First-principles data

## zinc-blende MgSe, under biaxial strain of -1.2% in the (111) plane
HSE06 results
calculated direct gap Eg,dir: 3.644 eV
expt.: unstrained MgSe (zinc blende, F-43m): band gap = 4.05 eV (300 K)

## tetragonal Al1 Cd2 Li1 Se4 (I-4), P = 2 GPa
evGW0@r2SCAN results
calculated direct gap Eg,dir: 3.279 eV

## rhombohedral Ca1 Cd2 S4 Zn1 (R3m), using the CaCd2ZnSe4 cell parameters
HISS results
calculated direct gap Eg,dir: 2.632 eV

## trigonal ordered NaLaS0.5Se1.5 (P3m1)
GW (G0W0@r2SCAN) results
calculated direct gap Eg,dir: 3.572 eV

## monoclinic Al1 Te3 Y1 (P2_1/m)
r²SCAN results
calculated direct gap Eg,dir: 1.395 eV

## orthorhombic S7 Ta1 Y3 (Cmcm)
HSE06 results
calculated direct gap Eg,dir: 1.616 eV
hole effective mass (harmonic mean over directions): 0.751 mₑ

## monoclinic Bi2 O4 Sr1 (C2/m), under biaxial strain of -1.5% in the (100) plane
HSE06+D3(BJ) results
calculated direct gap Eg,dir: 3.867 eV
strain energy per atom: 2.476 meV per atom
direction-averaged in-plane stress σip (positive for tension): -1.581 GPa

## ScInAl2O6 (P-3m1), at 4 GPa
DD-RSH-CAM results
calculated direct gap Eg,dir: 6.441 eV

## orthorhombic F6 N1 O2 P1 (Cmmm), P = 1.5 GPa
HISS results
calculated direct gap Eg,dir: 6.665 eV

## orthorhombic Br5 Cs1 Mg1 Rb2 (Immm)
AM05 results
calculated direct gap Eg,dir: 3.893 eV

## Cs2AgCl (R3m)
HSE06 results
calculated direct gap Eg,dir: 2.250 eV

## orthorhombic Ca1 Se4 Te1 Zn4 (Imm2)
GW (G0W0@HSE06) results
calculated direct gap Eg,dir: 2.476 eV

## rhombohedral Ba1 Li4 Sb2 (R-3m)
mBJ results
calculated direct gap Eg,dir: 1.636 eV

## Na3TeF (Pm-3m), +2.4% uniaxial strain along [111]
SCAN0 results
calculated direct gap Eg,dir: 4.473 eV

## alpha-NaFeO2-type SrHfN2, under biaxial strain of +2% in the (0001) plane
r²SCAN results
calculated direct gap Eg,dir: 1.245 eV

## Li2CdI4 (P-42m)
DD-RSH-CAM results
calculated direct gap Eg,dir: 4.932 eV

## RbLiGeF6 (P312), +1.2% shear strain between [0001] and [1-100]
HSE06 results
calculated direct gap Eg,dir: 8.760 eV

## BaSrTe2 (R-3m), +1.5% uniaxial strain along [11-20]
RS-DDH results
calculated direct gap Eg,dir: 3.245 eV

## LaAlO3 (Imma)
rev-vdW-DF2 results
calculated direct gap Eg,dir: 3.624 eV
expt.: LaAlO3 (perovskite, R-3c): band gap = 5.6 eV

## BeMg3Te4 (Cm), -1% uniaxial strain along [010]
mBJ results
calculated direct gap Eg,dir: 3.167 eV

## monoclinic K3 S1 Sc3 Se2 Te3 (Cm)
r2SCAN+SOC results
calculated direct gap Eg,dir: 1.470 eV

## hexagonal Ac1 H1 Na1 Sb1 (P-6m2), uniaxial strain ε = -1% along [0001]
HSE06 results
calculated direct gap Eg,dir: 1.091 eV
strain energy per atom: 0.648 meV per atom
uniaxial stress (tension positive): -0.878 GPa

## Al2WO6 (P-31m), -3.6% biaxial strain in the (0001) plane, other dimensions held
DD-r2SCANH results
calculated direct gap Eg,dir: 5.301 eV

## In3Al2Sb2As3 (R3m), +1% uniaxial strain along [1-100]
r2SCAN0+SOC results
calculated direct gap Eg,dir: 0.850 eV
strain energy per atom: 0.814 meV per atom
uniaxial stress (tension positive): 0.919 GPa